According to PBE0-D3(BJ)//ωB97X-D3(BJ), gas-phase negative ion formation via e⁻ + SnO(OH)2 → Sn(OH)2 + O⁻ (remark: not checked against measurements) has a thermochemical threshold E_th(0 K) of 0.94 eV.
According to r2SCAN+rVV10, tetragonal P42/nmc HfO2 with Ca substituting 3.12% of the cation sites and charge-compensating vacancies on 1.56% of the O sites (clamped to the polar phase's (001) plane at -1% biaxial strain, in its own lowest orientation, one quasi-random Hf31CaO63 cell) has a volume per cation site of 32.72 Å^3 and a σ_∥ (mean in-plane stress, tensile positive) of -3.9 GPa.
At the r2SCAN on r2SCAN+rVV10 geometries level, a free-standing (110) film of 12 cation layers cut from rock salt (Fm-3m) GaN (bare) (remark: not checked against measurements; it may have no barrier to the lower form; only metastable) shows a surface energy per unit area (mean of both faces) of 1.47 J m-2, an energy above the bulk wurtzite phase (P63mc) of 1121.2 meV per cation and an abs(E_vac(top face) − E_vac(bottom face)) of 0.00 eV.
At the optB88-vdW//r2SCAN+rVV10 level, the reaction Si-H* + SiMe3(NMe2) → Si-SiMe3* + HNMe2 (SiMe3(NMe2) = (dimethylamino)trimethylsilane) on dimerized Si(100)-(2×1) slab bearing one OH per dimer along one side of the row and one H per dimer along the other (1.18 nm² cell) (remark: not checked against measurements) shows an adsorbed-product state energy with respect to the isolated reactants of -0.39 eV, a reaction energy between isolated reactants and isolated products of 0.01 eV and an energy of desorption of the volatile product of 0.39 eV.
At the r2SCAN with semicore states level, an O atom (bonded to 2 In and 1 Ga at 1.85 to 2.14 Å) in melt-quenched amorphous InGaZnO4 (quench rate 3 K/ps) (defect-free, quenched sample 5) (remark: such values missed their lab check; a learned potential made the glass; the sign means little, as η is near 1) shows a ¹⁷O NMR quadrupolar coupling parameter C_Q of 5.32 MHz.
At the rev-vdW-DF2//r2SCAN+rVV10 level, a full inhibitor layer of ethanethiol (bound by EtSH → C2H5S* + ½ H2) on clean ruthenium (0001) surface (1.57 nm² cell, 6.3 molecules per nm²) (remark: r2SCAN+rVV10 missed its lab check on layers' densities and losses) shows a mean reaction energy, ΔE_rxn, per molecule of -1.97 eV and a reaction energy of putting back the most weakly held molecule of -1.16 eV.
According to r2SCAN+rVV10, one Cl2 molecule in low-density amorphous form of SiO2 (at one cell's lowest site, centred 3.65 Å from the nearest atom of the undisturbed glass, closest contact Cl to O 2.79 Å, at rest) (remark: the glass is a bond-switching model) has a highest harmonic eigenfrequency of the guest with the glass immobilised of 530 cm-1, a 2nd highest harmonic normal-mode frequency of the gas species with the glass network fixed of 100 cm-1, a 3rd highest harmonic frequency of the guest (host atoms fixed) of 70 cm-1, a 4th largest harmonic wavenumber of the guest species with the host immobilized of 60 cm-1 and a 5th largest harmonic wavenumber of the guest species with the host immobilized of 20 cm-1.
At the RPBE//rev-vdW-DF2 level, the reaction SiCl* → Cl* + Si* on Si-terminated HfSi(210) (axes b < c < a) (remark: not checked against measurements) shows a reaction energy with each species adsorbed separately of -0.55 eV.
According to optB88-vdW//r2SCAN+rVV10, bis(diethylamino)silane adsorbed on bare Mo(110) (1.12 nm² cell) (remark: not checked against measurements; crowded by its periodic images) has an energy change on adsorption of the intact molecule (negative if bound) of -3.20 eV.
At the rev-vdW-DF2 level, the band of the O-H stretch of OH bonded to Al (one mode per cell) at the reacting site before the step O-H* + SiMe3(NMe2) → O-SiMe3* + HNMe2 on OH-terminated amorphous Al2O3 (7.2 OH nm⁻²) (1.1 nm² cell) (remark: not checked against measurements; one small patch, and a learned potential made the glass) shows an infrared intensity per cell for polarization perpendicular to the surface of 5.3 km/mol.
According to r2SCAN-D4//ωB97X-D3(BJ), the gas-phase dissociative electron attachment e⁻ + CF3CH=CF2 → CF3CCF2 + H⁻ (parent molecule: 1,1,3,3,3-pentafluoropropene) (remark: not checked against measurements) has a thermochemical threshold E_th(0 K) of 4.14 eV.
According to r2SCAN on HSE06 geometries, chromium at the hafnium position in m-HfO2 (charge -2, spin 2, about C1 symmetry, nucleus: Cr with 4 O at 1.98 to 2.13 Å, part of the defect and with the most spin) (remark: transition-metal guests' couplings missed their lab check; the orbital term is left out, and may be large; in a test radical the isotropic part was over 25% off the all-electron value) has a Fermi contact hyperfine coupling of ⁵³Cr of 11.0 MHz and a ⁵³Cr dipolar hyperfine coupling A_dip (A∥ = A_iso + 2A_dip) of -4.92 MHz.